Computed values

## CrPd8 in I4/mmm, tetragonal, (1 0 0) facet, 4.1 Å film
DFT-PBEsol results
remark: not the ground state
surface energy: 2.07 J/m2

## Ag2Te3 in Immm, orthorhombic, (0 1 0) facet, 13.0 Å film
DFT-PBEsol results
surface energy: 0.48 J/m2

## BaCaNi in P2_1/m, monoclinic, (0 1 0) facet, 10.4 Å film
DFT (r2SCAN) results
surface energy: 0.55 J/m2

## wurtzite boron monophosphide, (10-10) facet, 16.5 Å film
r2SCAN+D4 results
remark: doubtful: it includes the strain energy of another functional's geometry
surface energy: 1.80 J/m2

## RaAg2SnSe4 in I222, orthorhombic, (0 0 1) facet, 8.5 Å film
r2SCAN+SOC results
remark: doubtful: it includes the strain energy of another functional's geometry
surface energy: 0.28 J/m2

## Hf2Te3 in P2_1/m, monoclinic, (1 0 0) facet, 13.9 Å film
DFT-PBEsol results
surface energy: 0.69 J/m2

## Pt8Ag in P-31m, trigonal, (0001) facet, 6.8 Å film
SevenNet-l3i5 (machine-learned potential) results
surface energy: 1.30 J/m2

## LiMnF4 in P21/c, (110) surface, 8.5 Å film
WC results
remark: doubtful: it includes the strain energy of another functional's geometry
surface energy: 0.60 J/m2

## Nb3Si2 in P4/mbm, tetragonal, (1 0 1) facet, 9.3 Å film
DFT-PBEsol results
surface energy: 2.71 J/m2

## SrNiSi2 in R3m, (11-20) surface, 5.8 Å film
HSE03 results
remark: doubtful: it includes the strain energy of another functional's geometry
surface energy: 0.91 J/m2

## Cu2AlBSe4 in I-4, (100) surface, 13.4 Å film
r2SCAN+D3(BJ) results
remark: doubtful: it includes the strain energy of another functional's geometry
surface energy: 1.07 J/m2

## 9R elemental lithium, (0001) facet, 14.9 Å film
hybrid DFT (HSE06) results
remark: doubtful: it includes the strain energy of another functional's geometry
surface energy: 0.49 J/m2

## Sc2InAlN4 in P4/mmm, tetragonal, (1 1 0) facet, 6.7 Å film
hybrid DFT (HSE06) results
surface energy: 0.99 J/m2

## Sc2S3 in Fddd, (001) surface, 21.8 Å film
hybrid DFT (HSE06) results
surface energy: 0.54 J/m2

## Ge4C in R-3m, rhombohedral, (11-20) facet, 5.6 Å film
PET-MAD-S 1.6 (machine-learned potential) results
surface energy: 0.80 J/m2

## Sc3RuPt2 in P4/mmm, tetragonal, (1 1 0) facet, 7.0 Å film
PET-OMAD-S (machine-learned potential) results
surface energy: 1.63 J/m2